DFT results

With optB88-vdW, we obtain for ScNi5Al4 (space group P4/mmm) a cell volume per atom of 12.7 Å^3/atom.
With PET-OMat-S (machine-learned potential), we obtain for rhombohedral Cd3BeS2Se2 (space group R3m) a lowest zone-center optical phonon frequency (negative if imaginary) of 28.79 cm⁻¹.
With hybrid DFT (HSE06), we obtain for trigonal RbCaSbCl6 (space group P312) a calculated minimum direct energy gap of 4.452 eV.
With hybrid DFT (HSE06), we obtain for rhombohedral CuGePS (space group R3m) a cell volume per atom of 18.9 Å^3/atom.
Calculations on ZrVWSi6 (space group Fmm2) with DFT (PBEsol) yield a bulk modulus K of 177 GPa.
Calculations on trigonal Cu2NbAs2 (space group P-3m1) with SG4 yield a cell volume per atom of 15.9 Å^3/atom.
Calculations on orthorhombic HfTi2AlC4 (space group Pmmm) with DFT (PBEsol) yield a cell volume per atom of 10.5 Å^3/atom.
With hybrid DFT (HSE06), we obtain for rhombohedral KSbTe2 (space group R-3m) a calculated minimum direct energy gap of 1.654 eV.